Ga₃AgCa [No. 119] by DFT (PBEsol) -> room-temperature resistivity 16.3 μΩ·cm
Ag2PbSeTe2 [Cmc21] by PET-OMat-S (machine-learned potential) -> lowest Γ-point phonon frequency excluding acoustic modes (imaginary reported as negative) 18.84 1/cm